[BEEF-vdW] NbAlN (space group P4/nmm): lowest optical phonon at the zone centre (negative if imaginary) = 140.7 cm⁻¹
[DFT-r2SCAN] InAl2Sb3 (space group Imm2): lowest optical phonon at the zone centre (negative if imaginary) = 52.42 cm⁻¹